First-principles data

| Compound | Case | Functional | Remark | Result |
|---|---|---|---|---|
| decomposition of adsorbed CF3CO to adsorbed CF3 and adsorbed CO on Rh(111) with 4.0 preadsorbed N atoms per nm² | surface cell area 1.01 nm² | rev-vdW-DF2 | - | C–C separation in the transition state of the bond undergoing scission 2.03 Å; magnitude of the TS imaginary frequency with the slab atoms held fixed 357 cm^-1; total net Bader charge of the adsorbed species in the TS geometry -0.49 e; E_ZPE(TS) − E_ZPE(IS) -0.08 eV |
| decomposition of CH3CH* to CH3* + CH* on the Si-terminated (10-11) facet of hexagonal-phase MoSi2 | - | rev-vdW-DF2 | - | C–C separation in the transition state of the bond undergoing scission 2.06 Å; magnitude of the TS imaginary frequency with the slab atoms held fixed 500 cm^-1; total net Bader charge of the adsorbed species in the TS geometry -1.36 e; E_ZPE(TS) − E_ZPE(IS) -0.10 eV |
| C2H2(ads) → 2 CH(ads) on NbSi2(10-12) with Si termination | - | rev-vdW-DF2 | - | C–C separation in the transition state of the bond undergoing scission 1.82 Å; magnitude of the TS imaginary frequency with the slab atoms held fixed 384 cm^-1; total net Bader charge of the adsorbed species in the TS geometry -2.18 e; E_ZPE(TS) − E_ZPE(IS) -0.09 eV |
| decomposition of *CCN to *CN and *C over PtSi(011) with Si termination (axis convention b < a < c) | - | rev-vdW-DF2 | the surface itself rearranges | C–C separation in the transition state of the bond undergoing scission 2.46 Å; magnitude of the TS imaginary frequency with the slab atoms held fixed 138 cm^-1; total net Bader charge of the adsorbed species in the TS geometry -2.34 e; E_ZPE(TS) − E_ZPE(IS) -0.08 eV |
| cyclo[CCCHCHCH](a) → CCHCHCHC(a) step on a NiAl(110) slab with mixed Al–Ni termination | - | rev-vdW-DF2 | - | C–C separation in the transition state of the bond undergoing scission 2.06 Å; magnitude of the TS imaginary frequency with the slab atoms held fixed 249 cm^-1; total net Bader charge of the adsorbed species in the TS geometry -1.95 e; E_ZPE(TS) − E_ZPE(IS) -0.06 eV |
| elementary step CHCHCCO* + * → CHCHC* + CO* on Ru(10-15) | - | rev-vdW-DF2 | - | C–C separation in the transition state of the bond undergoing scission 1.65 Å; magnitude of the TS imaginary frequency with the slab atoms held fixed 198 cm^-1; total net Bader charge of the adsorbed species in the TS geometry -1.13 e; E_ZPE(TS) − E_ZPE(IS) -0.06 eV |
| the reaction CH2CH(C)O* → CH2CHO* + C* on Mo(321) | - | rev-vdW-DF2 | - | C–C separation in the transition state of the bond undergoing scission 2.06 Å; magnitude of the TS imaginary frequency with the slab atoms held fixed 223 cm^-1; total net Bader charge of the adsorbed species in the TS geometry -1.88 e; E_ZPE(TS) − E_ZPE(IS) -0.02 eV |
| CCC(a) → C2(a) + C(a), NiSi(111), Ni/Si termination | - | rev-vdW-DF2 | a much lower path may exist | C–C separation in the transition state of the bond undergoing scission 2.12 Å; magnitude of the TS imaginary frequency with the slab atoms held fixed 367 cm^-1; total net Bader charge of the adsorbed species in the TS geometry -3.46 e; E_ZPE(TS) − E_ZPE(IS) -0.07 eV |
| the reaction cyclo[CCCHCHCHCH]* → CHCHCHCHCC* on Mo/N-terminated β-Mo2N(001) | - | rev-vdW-DF2 | - | C–C separation in the transition state of the bond undergoing scission 2.13 Å; magnitude of the TS imaginary frequency with the slab atoms held fixed 341 cm^-1; total net Bader charge of the adsorbed species in the TS geometry -1.40 e; E_ZPE(TS) − E_ZPE(IS) -0.10 eV |
| reaction cyclo[CCCHCHCH]* → CCHCHCHC* on Ru/Si-terminated CsCl-type RuSi(110) | - | rev-vdW-DF2 | - | C–C separation in the transition state of the bond undergoing scission 1.87 Å; magnitude of the TS imaginary frequency with the slab atoms held fixed 239 cm^-1; total net Bader charge of the adsorbed species in the TS geometry -1.35 e; E_ZPE(TS) − E_ZPE(IS) -0.07 eV |
| elementary reaction chain-C6* → CCCC* + C2* on IrAl(110) (Al/Ir termination) | chain-C6: a chain of bare carbon atoms | rev-vdW-DF2 | - | C–C separation in the transition state of the bond undergoing scission 1.92 Å; magnitude of the TS imaginary frequency with the slab atoms held fixed 522 cm^-1; total net Bader charge of the adsorbed species in the TS geometry -2.49 e; E_ZPE(TS) − E_ZPE(IS) -0.05 eV |
| elementary step CCHCH(O)CHC* + * → CCHCHO* + CHC* on Ir(111) | - | rev-vdW-DF2 | - | C–C separation in the transition state of the bond undergoing scission 2.26 Å; magnitude of the TS imaginary frequency with the slab atoms held fixed 339 cm^-1; total net Bader charge of the adsorbed species in the TS geometry -1.03 e; E_ZPE(TS) − E_ZPE(IS) -0.11 eV |
| the reaction CH3CCH* → CH3C* + CH* on Si-terminated Mo3Si(110) | - | rev-vdW-DF2 | - | C–C separation in the transition state of the bond undergoing scission 2.17 Å; magnitude of the TS imaginary frequency with the slab atoms held fixed 279 cm^-1; total net Bader charge of the adsorbed species in the TS geometry -1.80 e; E_ZPE(TS) − E_ZPE(IS) -0.09 eV |
| C2H5(ads) → CH3(ads) + CH2(ads) on mixed-terminated (Hf/N) HfN(100) | - | rev-vdW-DF2 | - | C–C separation in the transition state of the bond undergoing scission 2.16 Å; magnitude of the TS imaginary frequency with the slab atoms held fixed 521 cm^-1; total net Bader charge of the adsorbed species in the TS geometry -0.92 e; E_ZPE(TS) − E_ZPE(IS) -0.10 eV |
| elementary step CCNH2* + * → CNH2* + C* on Co(0001) | - | rev-vdW-DF2 | - | C–C separation in the transition state of the bond undergoing scission 1.91 Å; magnitude of the TS imaginary frequency with the slab atoms held fixed 381 cm^-1; total net Bader charge of the adsorbed species in the TS geometry -0.71 e; E_ZPE(TS) − E_ZPE(IS) -0.04 eV |
| decomposition of surface-bound CH3CH to surface-bound CH3 and CH on silicon-terminated C54-TiSi2(111) | - | rev-vdW-DF2 | - | C–C separation in the transition state of the bond undergoing scission 2.08 Å; magnitude of the TS imaginary frequency with the slab atoms held fixed 527 cm^-1; total net Bader charge of the adsorbed species in the TS geometry -1.63 e; E_ZPE(TS) − E_ZPE(IS) -0.12 eV |
| reaction ring-C6* → chain-C6* on Co/Si-terminated CoSi(100) | chain-C6: a chain of bare carbon atoms, ring-C6: a ring of bare carbon atoms | rev-vdW-DF2 | the surface itself rearranges; the barrier may be too low, as DFT didn't follow the whole path | C–C separation in the transition state of the bond undergoing scission 1.96 Å; magnitude of the TS imaginary frequency with the slab atoms held fixed 246 cm^-1; total net Bader charge of the adsorbed species in the TS geometry -3.23 e; E_ZPE(TS) − E_ZPE(IS) -0.06 eV |
| the reaction CCHCHCHCO* → CHCHCHC* + CO* on Ni(111) | - | rev-vdW-DF2 | - | C–C separation in the transition state of the bond undergoing scission 1.85 Å; magnitude of the TS imaginary frequency with the slab atoms held fixed 399 cm^-1; total net Bader charge of the adsorbed species in the TS geometry -0.99 e; E_ZPE(TS) − E_ZPE(IS) -0.06 eV |
| reaction chain-C6* → CCCC* + C2* on Si-terminated MnP-type RhSi(011) (axes b < a < c) | chain-C6: a chain of bare carbon atoms | rev-vdW-DF2 | - | C–C separation in the transition state of the bond undergoing scission 2.07 Å; magnitude of the TS imaginary frequency with the slab atoms held fixed 458 cm^-1; total net Bader charge of the adsorbed species in the TS geometry -2.58 e; E_ZPE(TS) − E_ZPE(IS) -0.10 eV |
| CCCC(ads) → 2 C2(ads) on NiSi2(111) with Si termination | - | rev-vdW-DF2 | the surface itself rearranges | C–C separation in the transition state of the bond undergoing scission 2.20 Å; magnitude of the TS imaginary frequency with the slab atoms held fixed 327 cm^-1; total net Bader charge of the adsorbed species in the TS geometry -3.69 e; E_ZPE(TS) − E_ZPE(IS) -0.06 eV |
| elementary step CH2C(O)O* + * → CH2* + CO2* on Cu(111) | - | rev-vdW-DF2 | - | C–C separation in the transition state of the bond undergoing scission 2.19 Å; magnitude of the TS imaginary frequency with the slab atoms held fixed 304 cm^-1; total net Bader charge of the adsorbed species in the TS geometry -0.78 e; E_ZPE(TS) − E_ZPE(IS) -0.12 eV |
| the reaction chain-C6* → CCCC* + C2* on Al-terminated Al3Ti(110) | chain-C6: a chain of bare carbon atoms | rev-vdW-DF2 | - | C–C separation in the transition state of the bond undergoing scission 2.13 Å; magnitude of the TS imaginary frequency with the slab atoms held fixed 284 cm^-1; total net Bader charge of the adsorbed species in the TS geometry -6.57 e; E_ZPE(TS) − E_ZPE(IS) -0.05 eV |
| reaction CCCCC* → CCC* + C2* on Al-terminated γ-TiAl(110) | - | rev-vdW-DF2 | the saddle has no imaginary mode on a rigid slab; the barrier may be too low, as DFT didn't follow the whole path | C–C separation in the transition state of the bond undergoing scission 2.56 Å; total net Bader charge of the adsorbed species in the TS geometry -5.87 e; E_ZPE(TS) − E_ZPE(IS) -0.05 eV |
| CHCHCC* → C2H2* + C2* on Si-terminated CoSi2(111) | - | rev-vdW-DF2 | - | C–C separation in the transition state of the bond undergoing scission 2.06 Å; magnitude of the TS imaginary frequency with the slab atoms held fixed 242 cm^-1; total net Bader charge of the adsorbed species in the TS geometry -2.69 e; E_ZPE(TS) − E_ZPE(IS) -0.07 eV |
| reaction cyclo[C(C)CHCHCHCH]* → CHCHCHC(C)CH* on Ni-terminated δ-Ni2Si(100) (axes b < a < c) | - | rev-vdW-DF2 | - | C–C separation in the transition state of the bond undergoing scission 2.11 Å; magnitude of the TS imaginary frequency with the slab atoms held fixed 318 cm^-1; total net Bader charge of the adsorbed species in the TS geometry -1.90 e; E_ZPE(TS) − E_ZPE(IS) -0.11 eV |
| CH2CH(ads) → CH2(ads) + CH(ads) on ZrSi2(021) (Si termination, axis order c < a < b) | - | rev-vdW-DF2 | - | C–C separation in the transition state of the bond undergoing scission 2.12 Å; magnitude of the TS imaginary frequency with the slab atoms held fixed 302 cm^-1; total net Bader charge of the adsorbed species in the TS geometry -1.97 e; E_ZPE(TS) − E_ZPE(IS) -0.11 eV |